A Pd atom occupying an In lattice site in Al3InP4 (P-43m) (chemically ordered alloy) was studied in DFT (r2SCAN), where its nearest-neighbour Pd–P distance, charge state +2 equals 2.36 Å, its Pd off-site displacement, q = +2 equals 0.05 Å, its nearest-neighbour Pd–P distance, charge state -2 equals 2.38 Å and its Pd off-site displacement, q = -2 equals 0.01 Å.